formula, space group, system, functional, remark, substitutional energy [eV]
Ca2CoC2N2, Ibam, "Ga substituting for Co, 1 in 4", LDA, -, 2.8
Y4SiSb2, I-42d, "Pb atom occupying a Sb lattice site (Pb_Sb), 1 in 8", PET-OMat-S (machine-learned potential), -, 1.1
magnesium mercury zinc sulfide Mg3HgZn2S6, Cm, "In atom occupying a Mg lattice site (In_Mg) (site 2 of 3), 1 in 9", PBEsol+D3, doubtful: it includes the strain energy of another functional's geometry, 2.7
tantalum arsenide TaAs, I4_1md, "vanadium atom occupying a Ta lattice site, 1 in 18", rev-vdW-DF2, doubtful: it includes the strain energy of another functional's geometry, 0.3
Co-Cu-In compound CoCuIn2, P6/mmm, "Pb atom occupying an In lattice site (Pb_In) (next to 6 Cu), 1 in 18", PBEsol, -, 0.6
scandium indium tin carbide Sc4InSnC2, P-6m2, "Nb atom occupying a Sc lattice site (Nb_Sc) (site 1 of 2), 1 in 16", LDA, doubtful: it includes the strain energy of another functional's geometry, 0.0
calcium ruthenium oxide Ca2Ru2O7, I4_1/amd, "In atom occupying a Ru lattice site (In_Ru), 1 in 8", PET-MAD-S 1.6 (machine-learned potential), -, -0.1
In-Ga compound InGa2, Fd-3m, "Pb atom occupying an In lattice site (Pb_In), 1 in 8", HSE06, -, 0.0
Sc5GaN6, C2/m, "Pb substituting for Sc (site 2 of 3), 1 in 15", LDA, doubtful: it includes the strain energy of another functional's geometry, 7.3
rhombohedral double perovskite Ba2BiTaO6, -, "Sr atom occupying a Ta lattice site (Sr_Ta), 1 in 4", MACE-MPA-0 (machine-learned potential), -, 5.8
Ra2ScSbO6, Fm-3m, "Ti atom occupying a Sc lattice site (Ti_Sc), 1 in 4", r²SCAN+rVV10, -, 2.9
gittinsite (CaZrSi2O7), -, "Ge atom occupying a Si lattice site (Ge_Si), 1 in 6", r²SCAN+rVV10, doubtful: it includes the strain energy of another functional's geometry, 3.8
strontium scandium titanium oxide Sr3ScTi2O9, P-3m1, "La atom occupying a Sr lattice site (La_Sr) (site 2 of 2), 1 in 6", r²SCAN, -, -3.5
scandium hafnium nitride ScHf4N5, C2/m, "O atom occupying a N lattice site (O_N) (site 1 of 3), 1 in 15", r²SCAN, -, -0.9
AlPS3Se, P1, "Hg atom occupying an Al lattice site (Hg_Al), 1 in 6", HSE06, doubtful: it includes the strain energy of another functional's geometry, 3.7
Hg4ZnSeTe4, I-4, "Ga substituting for Hg, 1 in 12", HSE06, doubtful: it includes the strain energy of another functional's geometry, 0.3
Ba-Ca-Pt-Al compound Ba2CaPt7Al2, C2/m, "Cd atom occupying an Al lattice site (Cd_Al), 1 in 6", HSE06, -, 2.3
barium lutetium tungsten oxide Ba2LuWO6, Fm-3m, "Y atom occupying a Lu lattice site (Y_Lu), 1 in 4", r²SCAN+SOC, doubtful: it includes the strain energy of another functional's geometry, 0.1
V-Rh compound V7Rh, Im-3m, "Ru atom occupying a Rh lattice site (Ru_Rh), 1 in 4", r²SCAN+rVV10, -, 0.0
beta-ZrSi, Cmcm, "Ga substituting for Si, 1 in 12", PBEsol, -, 0.4
titanium rhodium zinc germanide TiRh4Zn2Ge, P4/mmm, "Pb atom occupying a Ge lattice site (Pb_Ge), 1 in 4", HSE06, -, 1.8
WAlO4, C2/m, "Bi substituting for W, 1 in 8", r²SCAN, -, 5.8
palladium tin silicide Pd5SnSi, P4/mmm, "Ge atom occupying a Si lattice site (Ge_Si), 1 in 4", PET-OMat-S (machine-learned potential), -, 0.6
Ni2Zr2Ge3, P21/m, "Mn substituting for Ni, 1 in 8", HSE06, -, 2.4